Simulation summary

Fe2Al (P-3m1, No. 164) / PET-OMat-S (machine-learned potential) (remark: without LO-TO splitting) / top optical phonon: 319 cm-1
Y2Pd6Al (C2/m) / MACE-MPA-0 (machine-learned potential) (remark: without LO-TO splitting) / top optical phonon: 367 cm-1
La3Zn2Sn2 (Immm, No. 71) / MACE-MPA-0 (machine-learned potential) (remark: without LO-TO splitting) / top optical phonon: 206 cm-1
TiTa2C (Cmmm) / DFT-PBEsol (remark: without LO-TO splitting) / top optical phonon: 802 cm-1
BaAl2Sn2O8 (P-3) / SevenNet-l3i5 (machine-learned potential) (remark: without LO-TO splitting) / top optical phonon: 941 cm-1
CaMnF6 (C2/m, No. 12) / PET-OMat-S+D3(BJ) (machine-learned potential) (remark: without LO-TO splitting) / top optical phonon: 600 cm-1
AlB2NSb2 (P3m1, No. 156) / PET-MAD-S 1.6 (machine-learned potential) (remark: without LO-TO splitting) / top optical phonon: 874 cm-1
Ti5Cr3C2N2 (C2, No. 5) / PET-OMat-S (machine-learned potential) (remark: without LO-TO splitting) / top optical phonon: 704 cm-1
C5H4N2O2 (P21/m, No. 11), pressurized to 1 GPa / rVV10 (remark: without LO-TO splitting) / top optical phonon: 3192 cm-1
Pb2Hg2S3Te (R3m, No. 160) / SevenNet-l3i5 (machine-learned potential) (remark: without LO-TO splitting) / top optical phonon: 233 cm-1
ordered Hf0.5Zr0.5B (P4/mmm, No. 123) / vdW-DF-C09 (remark: without LO-TO splitting) / top optical phonon: 555 cm-1
C17H10N5O8Se4 (P-1, No. 2) / rVV10 (remark: without LO-TO splitting) / top optical phonon: 3221 cm-1
Hf3MoCo2Ge3 (Amm2, No. 38) / SevenNet-0 (machine-learned potential) (remark: without LO-TO splitting) / top optical phonon: 249 cm-1
Au3PS4 (P-43m) / vdW-DF-cx (remark: without LO-TO splitting) / top optical phonon: 405 cm-1
Li2CdGeSe2Te2 (Fmm2, No. 42) / PET-OMAD-S (machine-learned potential) (remark: without LO-TO splitting) / top optical phonon: 385 cm-1
Ag2CoAl3 (P3m1, No. 156) / EAM (force field) (remark: doubtful: it relaxed to a cell whose proportions differ from the given one's by over 8%; without LO-TO splitting) / top optical phonon: 286 cm-1
Cd2HfZrN4 (P2/m) / HISS+SOC (remark: without LO-TO splitting) / top optical phonon: 667 cm-1
Pb3Se4 (Pbam, No. 55) / MACE-MPA-0 (machine-learned potential) (remark: without LO-TO splitting) / top optical phonon: 149 cm-1
Gd2NBi (P4/nmm, No. 129) / SevenNet-l3i5 (machine-learned potential) (remark: without LO-TO splitting) / top optical phonon: 484 cm-1
ZrVSb (I4/mmm, No. 139) / DFT-HSE06 (remark: without LO-TO splitting) / top optical phonon: 295 cm-1
TaPt2Ni (I4/mmm) / EAM (force field) (remark: doubtful: it relaxed to a cell whose proportions differ from the given one's by over 8%; without LO-TO splitting) / top optical phonon: 213 cm-1
Ge2ZrSnO6 (Pm, No. 6) / MACE-MPA-0 (machine-learned potential) (remark: without LO-TO splitting) / top optical phonon: 645 cm-1
UCr2 (Fd-3m, No. 227) / optPBE-vdW (remark: without LO-TO splitting) / top optical phonon: 362 cm-1
NaCaTlSn (F-43m, No. 216) / rev-vdW-DF2 (remark: without LO-TO splitting) / top optical phonon: 162 cm-1